Computed values

TaNbO$_{5}$ (P2$_{1}$/m), (001) in-plane biaxial strain of +3%, no out-of-plane cell relaxation by GGA-PBE => energy relative to the unstrained cell 37.71 meV/atom, mean in-plane stress, positive in tension 13.72 GPa
Pb4S3Se (Cmmm), +3% biaxial strain in the (001) plane by PET-OMat-S (machine-learned potential) => energy relative to the unstrained cell 13.11 meV/atom, mean in-plane stress, positive in tension 2.440 GPa